Calculated properties

HSE06 hybrid DFT predicts that O_i in the interfacial region of Si2N2O on Si(001) (1.8 Å into the Si from interface 2, bonded to 2 Si at charge 0, bonded to 2 Si at charge -2) (remark: one site in one model; a metastable level; this method missed its lab check) has an ε_vert(-1→-2) − EV(Si) of 0.95 eV, a lattice relaxation energy following the vertical -1 → -2 transition of 0.29 eV and a ΔQ between the relaxed geometries of charge states -1 and -2 of 1.7 amu^½ Å.

HSE06 hybrid DFT predicts that an O vacancy near the interface of HfO2/SiO2 on Si(001) (2.8 Å into the amorphous HfO2 from interface 3, the second interface of SiO2 with HfO2, at a site bonded to 4 Hf) (remark: one site in one model; a metastable level; a nearby site is lower; a lower state of another sort isn't counted; this method missed its lab check) has an ε_vert(+1→0) − EV(Si) of 1.33 eV, a lattice relaxation energy following the vertical +1 → 0 transition of 1.00 eV and a ΔQ between the relaxed geometries of charge states +1 and 0 of 4.4 amu^½ Å.

HSE06 hybrid DFT gives a near-interface Si vacancy in SiO2/Si(111) (4.9 Å into the Si from interface 1, at a site bonded to 4 Si) (remark: one site in one model; one charge is only metastable; a nearby site is lower; a lower state of another sort isn't counted; the defect moves or rebonds away from this site; this method missed its lab check; includes rebonding) an ε_vert(-1→-2) − EV(Si) of 1.45 eV, a lattice relaxation energy following the vertical -1 → -2 transition of 0.29 eV, an ε_vert(-2→-1) − EV(Si) of 0.95 eV, a lattice relaxation energy following the vertical -2 → -1 transition of 0.21 eV and a ΔQ between the relaxed geometries of charge states -1 and -2 of 7.7 amu^½ Å.

HSE06 hybrid DFT gives substitutional W on the Si site near the Si(001) surface covered with Si4O5N2 (1.4 Å into the amorphous Si4O5N2 from interface 2, at a site bonded to 1 N + 3 O) (remark: one site in one model; one charge is only metastable; includes a wider rearrangement of the stack; its rebonding leaves an atom further out short of a bond; this method missed its lab check) an ε_vert(-2→-1) − EV(Si) of 1.05 eV, a lattice relaxation energy following the vertical -2 → -1 transition of 0.50 eV and a ΔQ between the relaxed geometries of charge states -1 and -2 of 1.8 amu^½ Å.